Calculated properties

At the rev-vdW-DF2 level, RuOF4* + Zn* → RuOF3* + ZnF* on Ru(0001) (remark: this method missed its lab check; the saddle is only one stage's, and another may be higher; DFT didn't follow the whole path; the top lies below the separated reactants or products) shows an activation energy Ea (reference: reactants adsorbed separately) of -0.02 eV.
At the rev-vdW-DF2 level, the reaction Mo(PhEt)* + O* → Mo* + cyclo[C(CH2CH3)CHCH(O)CHCHCH]* on Mo(111) (PhEt: ethylbenzene) (remark: this method missed its lab check; the saddle is only one stage's, and another may be higher; DFT didn't follow the whole path; an earlier saddle may be higher) shows an activation energy Ea (reference: reactants adsorbed separately) of 2.43 eV.